Computed values

1. platinum (Pt), Pt-vacancy-assisted migration of Pt-site Mo, path: the lowest for long-range travel: GGA-PBEsol (remark: an unconfirmed saddle; this method missed its lab check) migration barrier at a hydrostatic volume change of -1.5% 2.833 eV, migration barrier at a hydrostatic volume change of +1.5% 2.648 eV, migration barrier at -2% biaxial strain in the (111) plane in the most favourable orientation 2.700 eV, migration barrier at +2% biaxial strain in the (111) plane in the most favourable orientation 2.545 eV, migration barrier at -1% strain under uniaxial stress along [100] in the most favourable orientation 2.700 eV, migration barrier at +1% strain under uniaxial stress along [100] in the most favourable orientation 2.628 eV
2. boron nitride (BN) in #216, Si_i diffusion, path: the lowest for long-range travel, charge 0: r²SCAN (remark: a rival form or path lies close; not checked against measurements) migration barrier at a hydrostatic volume change of -1.5% 5.890 eV, migration barrier at a hydrostatic volume change of +1.5% 5.686 eV, migration barrier at -2% biaxial strain in the (001) plane in the most favourable orientation 6.561 eV, migration barrier at +2% biaxial strain in the (001) plane in the most favourable orientation 5.794 eV, migration barrier at -1% strain under uniaxial stress along [110] in the most favourable orientation 5.650 eV, migration barrier at +1% strain under uniaxial stress along [110] in the most favourable orientation 5.440 eV